Calculated properties

Sr₂Pd₂Cd (space group Immm, No. 71) by r2SCAN meta-GGA -> volume-normalized absorption cross-section of a small spherical particle in water, averaged over λ = 700–1350 nm 8.6 μm² per μm³, volume-normalized absorption cross-section of a small spherical particle in water, averaged over λ = 400–700 nm 29.8 μm² per μm³
V₂Pd (space group P4/nmm, No. 129), wavelength: 633, thickness: 10 by DFT (PBEsol) -> volume-normalized absorption cross-section of a small spherical particle in water, averaged over λ = 700–1350 nm 3.1 μm² per μm³, avg. imaginary dielectric constant from band-to-band transitions (800–2500 nm) 55.8
Pd₂Ga (space group Pnma, No. 62) by r2SCAN meta-GGA -> volume-normalized absorption cross-section of a small spherical particle in water, averaged over λ = 700–1350 nm 4.7 μm² per μm³, volume-normalized absorption cross-section of a small spherical particle in water, averaged over λ = 400–700 nm 19.5 μm² per μm³
YAgSn (space group P63mc) by r2SCAN meta-GGA -> volume-normalized absorption cross-section of a small spherical particle in water, averaged over λ = 700–1350 nm 2.6 μm² per μm³, volume-normalized absorption cross-section of a small spherical particle in water, averaged over λ = 400–700 nm 13.1 μm² per μm³